When CdCu6In [P-6m2] is calculated with GGA-PBEsol, the enthalpy of formation is 0.0 eV/atom.